compound & space group & theory & calculated energy band gap [eV] \\
\hline
trigonal Zr$_{3}$Nb$_{2}$WN$_{6}$ (zirconium niobium tungsten nitride) & No. 156 & r2SCAN+SOC & 0.00 \\
rhombohedral MgSc$_{2}$HfO$_{6}$ (magnesium scandium hafnium oxide) & No. 146 & HSE06 & 6.39 \\
SrPtSiGe2 & Fmm2 & HSEsol & 0.00 \\
triclinic Au$_{2}$SnGeAs$_{2}$ & No. 1 & TASK & 0.21 \\